{"formula": "elementary step MoCl* → Mo* + Cl* on Mo(110) in the presence of 6.2 preadsorbed I* per nm²", "case": "A = 1.12 nm²", "xc": "harmonic transition-state theory on rev-vdW-DF2", "remark": "this method missed its lab check on clean surfaces' barriers; the barrier may be too high, as the path starts above the reactants' lowest state", "log10(kf/s⁻¹) at 200 °C": 5.3, "log10(kf/s⁻¹) at 300 °C": 6.4, "log10(kf/s⁻¹) at 400 °C": 7.2, "log10 of the backward rate constant in site⁻¹ s⁻¹ at 300 °C and unit coverages": 4.8}
{"formula": "Langmuir–Hinshelwood step AlH3Cl* + RuCl3* → RuHCl3* + AlH2Cl* on Ru(0001)", "xc": "harmonic transition-state theory on r2SCAN+rVV10//rev-vdW-DF2", "remark": "the same calculation in rev-vdW-DF2 missed its lab check on barriers; only an estimate, as no saddle converged", "log10 k_fwd (s⁻¹ per site, unit coverages) at 200 °C": 7.1, "log10 k_fwd (s⁻¹ per site, unit coverages) at 300 °C": 8.0, "log10 k_fwd (s⁻¹ per site, unit coverages) at 400 °C": 8.6, "log10 of the backward rate constant in site⁻¹ s⁻¹ at 300 °C and unit coverages": 6.3}